cubic TaNi4Ir in F-43m by r2SCAN -> N(EF) with SOC 0.66 per eV per atom, cohesive energy including spin-orbit coupling 5.68 eV atom⁻¹
tetragonal LaPt2GaGe in P4/nmm by r2SCAN -> N(EF) with SOC 0.58 per eV per atom
orthorhombic RbCuAmS3 in Cmcm by r2SCAN+rVV10 -> N(EF) with SOC 0.43 per eV per atom
monoclinic Pm2TbIn3Te6 in C2/m by r2SCAN+rVV10 -> N(EF) with SOC 0.03 per eV per atom
tetragonal Cu2AuZn2 in P4/mbm by r2SCAN -> N(EF) with SOC 0.25 per eV per atom
W2Ni6Ru in C2/m by r2SCAN -> N(EF) with SOC 0.75 per eV per atom, cohesive energy including spin-orbit coupling 5.39 eV atom⁻¹
monoclinic HfMnAs in P2_1/m by r2SCAN -> N(EF) with SOC 0.46 per eV per atom
SrIrGa3 in I4mm by r2SCAN -> N(EF) with SOC 0.47 per eV per atom
orthorhombic YScSb2 in Pmmn by r2SCAN+rVV10 -> N(EF) with SOC 0.14 per eV per atom
rhombohedral BaIr6In12 in R-3m by r2SCAN -> N(EF) with SOC 0.35 per eV per atom
rhombohedral SiAsPo3 in R-3 by r2SCAN+rVV10 -> N(EF) with SOC 0.00 per eV per atom
monoclinic Zr2Ta4Sn3C3 in C2/c by r2SCAN -> N(EF) with SOC 0.53 per eV per atom
Sc5ZrPt4 in P4/mmm by r2SCAN -> N(EF) with SOC 0.60 per eV per atom, cohesive energy including spin-orbit coupling 5.64 eV atom⁻¹
tetragonal SrPt3P in P4mm by r2SCAN -> N(EF) with SOC 0.64 per eV per atom
rhombohedral Cu4Sn2S5 in R-3m by r2SCAN -> N(EF) with SOC 0.50 per eV per atom
monoclinic La3Pt3Ga8 in C2/m by r2SCAN -> N(EF) with SOC 0.39 per eV per atom
Y2NiTe in Cmcm by r2SCAN -> N(EF) with SOC 0.59 per eV per atom
rhombohedral In3Sn3Se8 in R-3m by r2SCAN+rVV10 -> N(EF) with SOC 0.48 per eV per atom
hexagonal Ti6IrGe2 in P-62m by r2SCAN -> N(EF) with SOC 0.61 per eV per atom
Ti2Fe2RhIrGa2 in P-4m2 by r2SCAN -> N(EF) with SOC 0.02 per eV per atom
tetragonal MgPd4Zn2Sn in P4/mmm by r2SCAN -> N(EF) with SOC 0.34 per eV per atom
tetragonal HfTaGe in P4/nmm by r2SCAN -> N(EF) with SOC 0.36 per eV per atom
TbTl3 in Pm-3m by r2SCAN -> N(EF) with SOC 0.56 per eV per atom
tetragonal LaBi2Cu2O4S2 in I4/mmm by r2SCAN+rVV10 -> N(EF) with SOC 0.38 per eV per atom
tetragonal Hf2Ni3PdAl2 in P-4m2 by r2SCAN -> N(EF) with SOC 0.64 per eV per atom
thiospinel CuHf2S4 by r2SCAN -> N(EF) with SOC 0.36 per eV per atom, cohesive energy including spin-orbit coupling 5.46 eV atom⁻¹
monoclinic AgInSn3 in C2/m by r2SCAN -> N(EF) with SOC 0.42 per eV per atom
hexagonal Mg14GaSb in P-6m2 by r2SCAN -> N(EF) with SOC 0.35 per eV per atom
monoclinic NbW4Mo in C2/m by r2SCAN -> N(EF) with SOC 0.36 per eV per atom
trigonal KLaAu2Bi2 in P-3m1 by r2SCAN+rVV10 -> N(EF) with SOC 0.23 per eV per atom
hexagonal Ba5In3Ga2Sn in P-6m2 by r2SCAN -> N(EF) with SOC 0.29 per eV per atom
Ca5Au4In in P4/mmm by r2SCAN -> N(EF) with SOC 0.60 per eV per atom